Calculated properties

Compound & Space group & Case & Method & Nb-O bond length (most elongated or least shortened bond) under a compressive strain of 0% [Å] & Nb-O bond length (most elongated or least shortened bond) under a compressive strain of 0.8% [Å] & Nb-O bond length (most elongated or least shortened bond) under a compressive strain of 2% [Å] & Nb-O bond length (most elongated or least shortened bond) under a compressive strain of 4% [Å] & Nb-O bond length (most elongated or least shortened bond) under a compressive strain of 6% [Å] & Nb-O bond length (most elongated or least shortened bond) under a compressive strain of 8% [Å] \\
\hline
lithium niobate & R3c & LiNbO3-type crystal, [0001] compressive loading, cell otherwise free to relax & r²SCAN & 2.135 & 2.129 & 2.120 & 2.106 & 2.094 & 2.086 \\